Computed values

the Wannier-Mott model (on r2SCAN's masses and permittivity) predicts that olivine-type Mg2SiS4 has a Wannier-Mott exciton binding energy of 0.197 eV and an exciton Bohr radius (Wannier-Mott model) of 7.9 Å.